Calculated properties

amorphous In-Zn mixed oxide with a molar In-to-Zn ratio of 1:2, nearest metal to an H on metal at interstitial H (charge -1) by LAK on r2SCAN geometries (remark: such values missed their lab check, which had only other elements; a learned potential made the glass; most sites probably have a lower form) -> absolute value of C_Q(¹¹⁵In), averaged over 4 In-occupied sites 216 MHz, magnitude of the ¹¹⁵In NQCC C_Q, lowest of 4 In-occupied sites 181 MHz, unsigned quadrupolar coupling C_Q of the ¹¹⁵In nucleus, greatest value among 4 sites where the species is In 245 MHz, SD (1σ) of abs(C_Q) for ¹¹⁵In over 4 In sites 30 MHz
AlI3* → AlI2* + I* step on Al/Sc-terminated Al3Sc(111) carrying 2.5 preadsorbed N,N'-dimethylacetamidinate (Me-amd) ligands per nm², 2.03 nm² cell, Me-amd: N,N'-dimethylacetamidinate by RPBE//rev-vdW-DF2 -> apparent activation energy relative to the gas-phase reactant -0.11 eV
4H-SiC in P63mc, Cl on C's site next to vanadium (V, which isn't a vacancy) on Si's site, 4H polytype, charge +2, spin 1, on the quasi-cubic site of C and the quasi-cubic site of Si, about C3v symmetry, nucleus: Si with 4 C at 1.84 to 1.91 Å, 3.17 Å from the atom with the most spin, mean of 6 alike by r2SCAN on HSE06 geometries -> integrated spin magnetization in the atom's Voronoi volume 0.006 electrons
aqueous AlCl2(H2O)-NHAl(OH)2(H2O) + HF reaction (Al–N cleavage, AlN cluster model), pathway with the entering group first bound to the metal, at 1 M etchant with 3 more explicit waters by B3LYP-D4/C-PCM (remark: this method missed its lab check; the metal has fewer neighbors than in many solids, so may react far more easily than its film; the metal may hold too few waters; ωB97M-V's barriers on metals are below measured ones; forms with a further bridge, which can be much lower, were left out) -> ΔG(lower → upper point) at T = 25 °C using the barrier-determining pair from ωB97M-V 35.9 kJ mol⁻¹
ferroelectric orthorhombic HfO2, H–N defect pair (H_i–N_O), charge -1, spin 1/2, on the O site with 3 Hf at a mean 2.10 Å, about C1 symmetry, nucleus: Hf with 7 O at 2.07 to 2.39 Å, 3.21 Å from the atom with the most spin by DD-PBE0 on HSE06 geometries (remark: this charge is never the stable one; the electron may be partly the host's own) -> integrated spin magnetization in the atom's Voronoi volume 0.223 electrons
reaction Cu(hfac)* + H* → Cu* + Hhfac* on Al/Cu-terminated η2-CuAl(001) (axes b < c < a), Hhfac: hexafluoroacetylacetone (enol), hfac: hexafluoroacetylacetonate by RPBE//rev-vdW-DF2 (remark: this method puts whole depositions too far uphill) -> reaction energy with each species adsorbed separately 0.31 eV
α-cristobalite SiO2(101) with 2.4 OSiMe3 and 2.4 OH per nm², band of the O-H stretch of OH bonded to Si (one mode per cell) at the reacting site before the step O-H* + SiMe3(NMe2) → O-SiMe3* + HNMe2, 1.6 nm² cell by r2SCAN+rVV10 (remark: not checked against measurements; one of several forms of this termination) -> integrated IR absorption intensity per cell, polarised along the surface normal 4.8 km/mol
orthorhombic IrSi in Pnma, Zn interstitial defect (Zn_i) by r2SCAN -> QTAIM atomic charge q(Zn) 0.27 e, Zn magnetic moment 0 μB, Ω_rel 14.5 Å³, minimum Zn-Si distance 2.27 Å, minimum Zn-Ir distance 2.49 Å
near-interfacial oxygen vacancy in the SiO2/GaN(1-100) system, interface 1, 3.9 Å into a-SiO2, site CN = 2 (Si), εF at VBM of GaN, μ set by the O2 molecule by r2SCAN (remark: one site in one model; not checked against measurements) -> ΔEf, charge state +2 4.43 eV, ΔEf, charge state +1 5.24 eV, ΔEf, charge state 0 5.15 eV
wz-GaN with V_N at the 180° DW on (11-20), armchair IDB with a defect of charge +1 per 114 Å² of wall, coherent flat-wall migration by PBEsol on r2SCAN+rVV10 geometries (remark: not checked against measurements; uncorrected for its images' field, which can attract the wall) -> Ea for the wall step through the defect, easier direction 1.895 eV, Ea for the wall step through the defect, harder direction 1.895 eV, largest overall uphill energy for the domain wall to get past the defect, easier of the two directions 2.458 eV, overall activation energy for the domain wall to cross the defect, harder direction 2.459 eV
gaseous PbMe2, name: dimethyllead by G0W0@ωB97X-D3(BJ)//ωB97X-D3(BJ) (remark: not checked against measurements) -> negative of the energy of occupied level 2 relative to vacuum, counted from the highest, degenerate levels grouped 9.3 eV, negative of the energy of occupied level 3 relative to vacuum, counted from the highest, degenerate levels grouped 13.4 eV, negative of the energy of occupied level 4 relative to vacuum, counted from the highest, degenerate levels grouped 13.8 eV, negative of the energy of occupied level 5 relative to vacuum, counted from the highest, degenerate levels grouped 15.3 eV, negative of the energy of occupied level 6 relative to vacuum, counted from the highest, degenerate levels grouped 21.3 eV, negative of the energy of occupied level 7 relative to vacuum, counted from the highest, degenerate levels grouped 21.9 eV
amorphous 2:3:1 indium-gallium-zinc oxide, In atom (bonded to 6 O at 2.04 to 2.63 Å), defect-free, melt-quenched sample 4 by HSE06 on r2SCAN geometries (remark: such values missed their lab check, which had only other elements; a learned potential made the glass) -> ¹¹⁵In quadrupolar coupling constant C_Q -246 MHz
H interstitial in amorphous SnO2, simulation cell of 156 atoms, sample ID 2 by DD-PBE0 + transition-state theory with r2SCAN prefactors (remark: a learned potential made the glass; the activation energy is too high, to judge by measurements on In-Ga-Zn oxides) -> activation energy of the defect's diffusivity at charge +1, 100 to 400 °C 1.61 eV, log10 of the Arrhenius prefactor of the diffusivity in cm²/s for charge +1 between 100 and 400 °C -0.8
interstitial O near the interface of amorphous HfO2 on amorphous In2O3, 0.3 Å into the amorphous HfO2 from interface 2, bonded to 1 Hf + 2 O at charge +2, bonded to 3 Hf at charge -2, Fermi level at the VBM of amorphous In2O3, against O2 molecules by r2SCAN (remark: one site in one model; not converged with the cell's size; its depth differs with its charge; not checked against measurements) -> ΔEf, charge state -1 1.78 eV
tetragonal MoSi2 in I4/mmm, diffusion of interstitial Be by RPBE on r2SCAN geometries (remark: not checked against measurements; may not be converged with the cell's size) -> highest saddle-point energy along the Be diffusion path relative to bulk Be 4.75 eV
the gas-phase ligand exchange Nb(N(CH3)2)5 + BH3 → NbH(N(CH3)2)4 + BH2N(CH3)2 by r2SCAN-D4//ωB97X-D3(BJ) (remark: not checked against measurements) -> ΔH of reaction at 298 K -103.4 kJ mol⁻¹
Sb grain-boundary diffusion in fcc Rh along the Σ5 (210)[001] symmetric tilt boundary by r2SCAN (remark: this method missed its lab check) -> diffusion barrier of the Sb_RhV_Rh pair along [001] 1.48 eV, diffusion barrier of the Sb_RhV_Rh pair along [1-20] 2.08 eV, Sb interstitial/interstitialcy migration energy, [001] direction 1.16 eV, Sb interstitial/interstitialcy migration energy, [1-20] direction 1.74 eV
product-side complex on the gas-phase silylation pathway from HfF4 + SiHCl3 to Hf(SiCl3)F3 + HF, singlet spin state by PBE0-D3(BJ)//ωB97X-D3(BJ) (remark: not checked against measurements) -> relative enthalpy at 298 K (vs. separated reactants) 139.1 kJ mol⁻¹
oxygen vacancy with added NH near the interface of amorphous Al2O3 on β-Ga2O3(-201), 1.1 Å from interface 1 on the amorphous Al2O3 side by r2SCAN (remark: one site in one model; not checked against measurements) -> binding energy with respect to a gas-phase NH radical, positive when bound, with charge q = 0 before and after 7.34 eV, binding energy (positive if bound) relative to a free NH radical (Fermi level at the CBM of β-Ga2O3) 7.34 eV
amorphous Ga-Zn mixed oxide with a molar Ga-to-Zn ratio of 2:1, O atom (bonded to 3 Ga; 3.96 Å from the defect) at an O vacancy with one H 3.4 Å away (charge +1; as H on metal; the missing O was bonded to 2 Ga and 1 Zn; the metals nearest to the vacant site are Ga at 1.7 Å, Ga at 2.0 Å, Zn at 2.1 Å, Ga at 3.3 Å and Zn at 3.4 Å) by r2SCAN (remark: such values missed their lab check; a learned potential made the glass) -> C_Q (e²qQ/h) of ¹⁷O 6.25 MHz, asymmetry parameter η of the electric field gradient tensor 0.21
clean (110) surface of InP, Cl atom (in ClH2Si; bonded to Si) of reacted SiH2Cl2 (split into ClH2Si (on P) and Cl (on In)), adsorbate coverage of 0.68 per nm² by PBEsol ΔSCF on r2SCAN+rVV10 geometries (remark: not checked against measurements; other products may be lower) -> Cl 2p3/2 BE shift (reference: Cl attached to Si in SiH2Cl2 vapor) -1.64 eV
tetragonal Al3Os2 in I4/mmm, freestanding 1.27-nm-thick (101)-oriented thin film, 21 atomic planes, both surfaces truncated at the Al plane 0.59 Å above the next Al plane, current in the [010] direction at 300 K by r2SCAN (remark: not checked against measurements; magnetic here, unlike the bulk, perhaps spuriously; functionals differ widely on its moments) -> width-normalized ballistic conductance 6.63 G₀/nm, ballistic conductance per unit area 0.403 ×10¹⁵ S/m², Sharvin conductance per unit area relative to the bulk value 0.755, ratio of electrical conductivity to that of the bulk for a common constant relaxation time 0.644, ratio of majority-spin to total ballistic conductance 54 %
wurtzite OZn in P63mc, vanadium incorporated on the Zn sublattice, net spin moment: 0 μB for charge +3, 1 μB for charge +2 by HISS (remark: such values missed their lab check) -> luminescence band width at 0 K for capture of an electron by the defect with charge +3 0.58 eV
amorphous In-Ga mixed oxide with a molar In-to-Ga ratio of 1:2, Ga atom (bonded to 4 O; to 5 O without the defect; 2.28 Å from the defect) at an O vacancy holding two H (charge +2; as one H on metal and a hydroxyl; the missing O was bonded to 3 Ga; nearest metals Ga at 1.8 Å, Ga at 2.3 Å, Ga at 2.7 Å, Ga at 3.0 Å and Ga at 3.0 Å) by r2SCAN (remark: such values missed their lab check; a learned potential made the glass) -> nuclear quadrupole coupling constant C_Q of ⁷¹Ga 24.8 MHz, asymmetry parameter η of the electric field gradient tensor 0.36